DFT results

We ran PET-MAD-S 1.6 (machine-learned potential) on Ga7As3Sb4 (R3) and found that its elastic stiffness constant C44 is 30.85 GPa, its Hill-averaged Poisson ratio is 0.239, its estimated Vickers hardness (empirical correlation) is 5.239 GPa, its v_L (polycrystal) is 4.309 km s⁻¹, its v_t (polycrystal) is 2.524 km s⁻¹ and its elastic-constant Debye temperature T_D is 280.8 K.

When Cd2PbSe2Te (P3m1) (on the lattice of Cd2HgSe2Te) is calculated with LDA, the hole conductivity effective mass (directional harmonic mean) is 0.399 m₀.

When HgN4H8Cl2 (C2/m) is calculated with PBEsol, the energy at which optical absorption first reaches 10 per micrometre is 4.234 eV, the reflectance at 589 nm is 11.22 %, the refractive index at 589 nm is 2.008, the Im(ñ) at 589 nm is 0.000, the refractive index at 193 nm is 1.590 and the Im(ñ) at 193 nm is 0.668.

When Ag2CoSnS4 (I-4) is calculated with PBEsol, the average volume per atom is 21.4 Å³/atom.

When AlGa4NSb4 (R3m) is calculated with HSE06, the density of states within about 0.2 eV of the Fermi energy is 0.078 states/eV per atom.

When Cs2LiRhF6 (P-3m1) is calculated with PET-MAD-S 1.6 (machine-learned potential), the G_Hill is 12.23 GPa, the polycrystalline Young's modulus (Hill) is 31.85 GPa, the elastic stiffness constant C11 is 46.88 GPa, the elastic stiffness constant C12 is 19.18 GPa, the elastic stiffness constant C13 is 10.30 GPa and the elastic stiffness constant C33 is 69.92 GPa.

We ran PBEsol on Hf3Pt2NiSi3 (P3m1) and found that its ΔE_f is -0.97 eV/atom.

We ran SOGGA11 on HfMnAuRh (F-43m) and found that its magnetic moment is 1.12 μ_B/atom.

When SnPt4S7Se3 (P3m1) (at 6 GPa) is calculated with rev-vdW-DF2, the density of states within about 0.4 eV of the Fermi energy is 0.187 states/eV per atom.

When BaSrScBiO6 (R3) is calculated with LAK (remark: doubtful), the hole conductivity effective mass (directional harmonic mean) is 2.827 m₀.

When ThTeF2 (Pmmn) is calculated with r2SCAN, the compression modulus is 100 GPa.

When MgCoC4N4Se4 (I-4) is calculated with LDA, the magnetic moment is 0.21 μ_B/atom.

We ran MACE-MPA-0 (machine-learned potential) on CrNbN2 (Cm) and found that its elastic-constant Debye temperature T_D is 618.2 K.

When AgAl3P2Se2 (P-4m2) is calculated with PBEsol, the average volume per atom is 22.2 Å³/atom.

We ran r²SCAN+D3(BJ) on GeS2 (P42/nmc) (at 1 GPa) and found that its hole conductivity effective mass (directional harmonic mean) is 1.139 m₀.

When Ca2ZrSnO6 (Pmm2) is calculated with GW (G0W0 from PBEsol), the calculated band gap E_g is 4.82 eV.

We ran HSE06+D3(BJ) on CCl2F3I (Cmce) (-1.2% uniaxial strain along [001]) and found that its calculated E_g (direct) is 3.373 eV and its hole conductivity effective mass (directional harmonic mean) is 1.359 m₀.

When VRuCoSi3 (Pmm2) is calculated with PET-OMat-S (machine-learned potential) (remark: without LO-TO splitting), the top zone-centre optical mode is 355 1/cm.

When NbSeS (P-3m1) (P-3m1 order with 12% unlike pairs) is calculated with HSE06+D3(BJ) (remark: doubtful: it includes the strain energy of another functional's geometry), the ΔE_f is -1.05 eV/atom.

When CsKSeF6 (P312) is calculated with SevenNet-l3i5 (machine-learned potential), the ΔE_f is -2.30 eV/atom.

When ScCoAlGa (Cmc2_1) is calculated with PBEsol+DMFT, the largest lasting magnetic moment of any d shell in the paramagnetic regime is 0.136 μB, the largest unscreened (instantaneous) d-shell local moment is 1.367 μB and the effective mass enhancement is 1.159.

When SnZn4SeTe4 (I4/mmm) is calculated with r2SCAN, the ρ is 6.665 g cm⁻³, the average nearest-neighbor distance is 2.853 Å, the unit-cell edge length a is 4.074 Å, the unit-cell edge length c is 29.11 Å and the mean Zn-site bond distance (CN = 6) is 2.885 Å.

When Mo3GeSi5 (I4mm) is calculated with SevenNet-l3i5 (machine-learned potential), the average volume per atom is 14.0 Å³/atom.

We ran vdW-DF2 on HfNi2Si2 (I4/mmm) (+0.75% uniaxial strain along [100]) and found that its density of states within about 0.2 eV of the Fermi energy is 0.530 states/eV per atom, its strain energy is 0.313 meV/atom and its σ (uniaxial, tension positive) is 1.053 GPa.